When Li5ON [R3m] is calculated with HSE06 hybrid DFT, the formation energy is -0.9 eV per atom.
We ran r²SCAN+U on TaNiSr2O6 [C2/c] and found that its density is 7.02 g/cm³ and its energy above competing phases is 28 meV/atom.
When CrHgPb2O6 [P-1] is calculated with DFT (PBE), the calculated band gap is 2.1 eV.
When thortveitite-type Mn2As2O7 is calculated with r²SCAN+U, the density is 4.41 g/cm³ and the energy above competing phases is -14 meV/atom.
When BaSnSe2S [Pnma] is calculated with r²SCAN+rVV10, the formation energy is -1.3 eV per atom.
We ran r2SCAN meta-GGA on Sm3Lu3MoTe2 [P-62m] and found that its formation energy is -0.7 eV per atom.
When Sn4CuPtLa2 [I-42m] is calculated with r2SCAN meta-GGA, the calculated band gap is 0.0 eV.
When GaEuGe [P6_3/mmc] is calculated with r2SCAN meta-GGA, the largest atomic moment is 6.80 μB, the magnetisation is 0.00 T, the size of the spin polarisation at Fermi level is 0.0 % and the lead of parallel spins over the best other order is -9 meV per magnetic atom.
We ran r2SCAN meta-GGA on CuSr2SbO6 [P-1] and found that its volume is 12 Å³ per atom.
We ran r²SCAN+U on MoNbBa2O6 [P4_2/mmc] and found that its formation energy is -3.0 eV per atom.
When CoSr2O4 [C2/m] is calculated with r²SCAN+U, the largest atomic moment is 2.97 μB, the magnetisation is 0.00 T and the lead of parallel spins over the best other order is -30 meV per magnetic atom.
When CoMgH3 [Pm-3m] (transition: Néel) is calculated with PBE+U linear response, mean field, the mean-field Néel temperature by linear response is 1077 K.